## monoclinic KNa₂TlBr₄ (space group P2/m, no. 10)
PET-OMat-S+D3(BJ) (machine-learned potential) results
highest Gamma-point phonon wavenumber of the calculated cell: 162.8 1/cm

## orthorhombic ordered In₀.₅Ga₀.₅P (space group Cmmm, no. 65)
DFT-r2SCAN results
highest Gamma-point phonon wavenumber of the calculated cell: 379.3 1/cm
ΔH_mix relative to GaP (P42/mnm) and InP (P42/mnm): 18.00 meV/atom

## Pb2AlNbO6 (space group Fm-3m)
DFT-PBEsol results
highest Gamma-point phonon wavenumber of the calculated cell: 807.6 1/cm
νH: 0.280
longitudinal wave velocity of the polycrystalline aggregate: 5.980 km s⁻¹
transverse elastic wave velocity in the polycrystal: 3.305 km s⁻¹
elastic Debye temperature θD: 479.2 K

## La3CuGeSe7 (space group P63)
DFT-PBEsol results
highest Gamma-point phonon wavenumber of the calculated cell: 292.5 1/cm

## HfRuFeSi (space group Imm2)
HISS results
highest Gamma-point phonon wavenumber of the calculated cell: 342.2 1/cm

## In2Sn2BiSb (space group P-4m2)
PET-OMAD-S (machine-learned potential) results
remark: doubtful: the cells may differ in a second way, such as a distortion that only some of them made, so their differences needn't come from the stated change
highest Gamma-point phonon wavenumber of the calculated cell: 114.1 1/cm

## orthorhombic ordered SnS₀.₇₅Se₀.₂₅ (space group Pmmm, no. 47)
DFT-PBEsol results
highest Gamma-point phonon wavenumber of the calculated cell: 208.0 1/cm

## rhombohedral Ag₃NO₃S (space group R3c, no. 161)
DFT-HSE06 results
highest Gamma-point phonon wavenumber of the calculated cell: 1073 1/cm

## InGeScTe3 (space group C2)
DFT-r2SCAN results
highest Gamma-point phonon wavenumber of the calculated cell: 215.8 1/cm

## Zr2Pt2PbSn (space group R3m)
DFT-r2SCAN results
highest Gamma-point phonon wavenumber of the calculated cell: 216.4 1/cm

## rhombohedral CsICl₂ (space group R3̄m, no. 166)
DFT-r2SCAN results
highest Gamma-point phonon wavenumber of the calculated cell: 262.9 1/cm
ΔH_mix relative to CsCl₃ (R3̄m) and CsI₃ (R3̄m): -179.3 meV/atom

## rhombohedral Ca₂PAt (space group R3̄m, no. 166)
DFT-r2SCAN results
highest Gamma-point phonon wavenumber of the calculated cell: 271.3 1/cm